RbAu3Ga2 [Pnma]; r2SCAN meta-GGA; net magnetic moment μ: 0.0 μ_B/atom
TiN [P63/mmc]; r2SCAN meta-GGA; heat of formation: -1.9 eV atom⁻¹; vs experimental value: TiN (Fm-3m): formation enthalpy -80 kcal/mol (298 K)
AcAlGe2 [P-3m1]; phonons alone in PBEsol, at 300 K; electron MFP at 300 K: 5.1 nm
carborundum [R-3m]; HSE06 hybrid DFT; calculated E_g^dir: 2.06 eV; vs experimental value: SiC (3C, F-43m): smallest direct gap 6.0 eV (298 K)